First-principles data

crystal & symmetry & system & functional & remark & result \\
\hline
amorphous In-Ga-Zn oxide (In:Ga:Zn = 1:3:2) & - & Ga atom (bonded to 4 O; 3.01 Å from the defect) at an O vacancy holding two H (charge 0; as two H on metals; the missing O was bonded to 2 Ga and 1 Zn; nearest metals Ga at 1.9 Å, Ga at 2.0 Å, Zn at 2.2 Å, Ga at 3.1 Å and Ga at 3.2 Å) & LAK on r2SCAN geometries & such values missed their lab check; a learned potential made the glass & quadrupole interaction constant C_Q of the ⁷¹Ga nucleus -18.5 MHz \\
gaseous ZrF4(py) & - & py: pyridine & PBE0-D3(BJ) & - & molecular dipole moment 7.34 D; HOMO level -8.64 eV; calculated ΔE$_{HOMO}$-LUMO 6.55 eV; zero point energy 261.0 kJ mol⁻¹; entropy at 298 K and standard pressure 458 J/(mol K); strongest infrared absorption peak, harmonic wavenumber 640 1/cm \\
atomic H adsorbed on fluorinated wurtzite ZnO(0001), with 5.6 bridging F per nm² & - & coverage of 0.92 × 10¹⁴ cm⁻² & rev-vdW-DF2//r2SCAN+rVV10 & not checked against measurements; a self-trapped state could be lower; the gap nearly closes, so it's sensitive to the cell and method; the slab has an unscreened polarization field; a bond of the surface opens & adsorption energy, defined as E(adsorbate/surface) − E(surface) − E(free adsorbate) -2.48 eV; adsorption energy with respect to 1/2 H$_{2}$(g) -0.05 eV \\
B$_{4}$C & Cm, No. 8 & Cl replacing C, lattice site of multiplicity 2 and Wyckoff letter a, bonded to 4 B, bond lengths averaging 1.56 Å & r2SCAN with HSE06 band edges & - & zero-phonon line for hole capture in charge state 0 2.20 eV; reorganisation energy λ for hole capture by a centre of charge 0 0.26 eV; avg. phonon energy (h⁺ capture at q = 0) 76 meV; classical activation energy for non-radiative capture of a hole by the defect with charge 0 3.58 eV; 300 K emission peak width (FWHM) for capture of a VBM hole by the 0 charge state 0.35 eV \\